Al3CuTi4(11-20) surface (R3m, #160), slab thickness = 5.7 Å
functional: r2SCAN meta-GGA
calculated bandgap: 0.00 eV

Ni3IrGe2 (Pmc2_1, #26), substitutional gallium impurity at the germanium site (next to 4 Ir and 5 Ni), 1 in every 8 substituted
functional: r2SCAN meta-GGA
density of electronic states g(E) within roughly 0.4 eV on either side of the Fermi level: 0.458 states/eV per atom

RuNb2Ta2 (I4/mmm, #139)
functional: DFT (PBEsol)
cell volume per atom: 16.6 A^3/atom

Si7C5 (Pm, #6), neutral lithium in an interstitial position, 24-atom supercell, C-rich conditions
functional: DFT (PBEsol)
defect formation enthalpy ΔHf: 0.53 eV

InRhZrMg(110) surface (F-43m, #216), slab thickness = 7.0 Å
functional: r2SCAN+SOC
E_vac − EF: 3.87 eV

CdNa2STe(11-20) surface (P3m1, #156), slab thickness = 4.6 Å
functional: N12-SX
calculated direct gap Eg,dir: 2.845 eV

TaTi2Si2(101) surface (P4/mbm, #127), slab thickness = 9.0 Å
functional: rev-vdW-DF2
E_vac − EF: 4.10 eV

Sr3BaLiB3N6 (R-3m, #166)
functional: HSE06 hybrid DFT
ΔEf: -1.13 eV/atom